{"compound": "PtS", "space_group": "P42/m", "system": "-1.5% uniaxial strain along [110]", "method": "r²SCAN", "length of lattice vector c [Å]": 6.642, "density [g/cc]": 11.02, "mean nearest-neighbour (NN) spacing [Å]": 2.322, "shortest S–neighbor distance in the first coordination shell [Å]": 2.306, "distance from sulfur to the furthest atom in its first coordination sphere [Å]": 2.356, "mean ε_trans [%]": 0.500, "observed": "unstrained PtS (cooperite, P42/mmc): density 10.292 g/cm³ (from unit cell)"}
{"compound": "WMoO4", "space_group": "#44", "method": "GGA-PBEsol", "remark": "doubtful", "length of lattice vector c [Å]": 8.328}
{"compound": "MgMnNi4Au2N2", "space_group": "#139", "system": "ε_biax = -2% in the (100) plane", "method": "r²SCAN", "remark": "not the ground state", "length of lattice vector c [Å]": 7.874, "density [g/cc]": 10.63, "mean nearest-neighbour (NN) spacing [Å]": 2.066, "shortest N–neighbor distance in the first coordination shell [Å]": 1.885, "distance from nitrogen to the furthest atom in its first coordination sphere [Å]": 2.051, "strain perpendicular to the (100) plane [%]": 1.917}
{"compound": "potassium trifluorostannate(II) (KSnF3)", "space_group": "#11", "method": "r²SCAN", "remark": "doubtful: two programs disagree under PBEsol", "length of lattice vector c [Å]": 7.741}
{"compound": "K2RbBiF6", "space_group": "R3", "system": "+3% biaxial strain in the (11-20) plane", "method": "r²SCAN", "length of lattice vector c [Å]": 16.68, "density [g/cc]": 3.807, "mean nearest-neighbour (NN) spacing [Å]": 2.388, "shortest K–neighbor distance in the first coordination shell [Å]": 2.617, "distance from potassium to the furthest atom in its first coordination sphere [Å]": 2.756, "strain perpendicular to the (11-20) plane [%]": -3.091}
{"compound": "magnesium telluride (MgTe)", "space_group": "#166", "system": "-3% strain applied along the [11-20] axis", "method": "r2SCAN+D3(BJ)", "length of lattice vector c [Å]": 21.38, "density [g/cc]": 3.889, "mean nearest-neighbour (NN) spacing [Å]": 2.765, "shortest Mg–neighbor distance in the first coordination shell [Å]": 2.765, "distance from magnesium to the furthest atom in its first coordination sphere [Å]": 2.884, "mean ε_trans [%]": 0.972, "observed": "unstrained MgTe (wurtzite, P63mc): density 3.85 g/cm³"}
{"compound": "selenium dioxide (SeO2)", "space_group": "#40", "method": "GGA-PBEsol", "remark": "doubtful", "length of lattice vector c [Å]": 4.815}
{"compound": "chalcopyrite copper aluminum diselenide", "system": "ε_biax = +1% in the (100) plane", "method": "r²SCAN", "length of lattice vector c [Å]": 11.16, "density [g/cc]": 4.735, "mean nearest-neighbour (NN) spacing [Å]": 2.414, "shortest Cu–neighbor distance in the first coordination shell [Å]": 2.427, "distance from copper to the furthest atom in its first coordination sphere [Å]": 2.428, "strain perpendicular to the (100) plane [%]": -1.192, "observed": "unstrained CuAlSe2 (chalcopyrite, I-42d): c = 10.9 Å (X-ray diffraction), density 4.7 g/cm³"}